r2SCAN shifted to the HSE06 gap gives LiAl2PN4 in I-42m a long-wavelength limit of the optical refractive index n∞ of 1.98, a high-frequency dielectric constant of 3.93, a n at 589 nm of 2.01, a long-wavelength birefringence of 0.038, a birefringence at 589 nm of 0.043 and an Abbe number of 45. r2SCAN predicts that Mn2CaP2 in I4/mmm, No. 139 has an energy above hull (E_hull) of 68 meV atom⁻¹, an atomisation energy per atom of 3.98 eV atom⁻¹ and a crystallographic density Dx of 3.85 g/cm³.